DFT results

According to r2SCAN, BaSn3 (space group P63/mmc) has a net magnetization of 0.00 μ_B/atom.
According to HSE06, rhombohedral Si$_{5}$C$_{6}$ (space group #167) (temperature: 300) has a BTE-predicted c-direction phonon thermal conductivity κ$_{ph}$ at room temperature in HSE06 of 154.10 W/(m K).
According to r2SCAN+rVV10, Bi3Te4 (space group R-3m) has a net magnetization of 0.00 μ_B/atom.
According to r2SCAN, tetragonal Zn$_{2}$CdHgS$_{4}$ (space group #121) has a net magnetization of 0.00 μ_B/atom.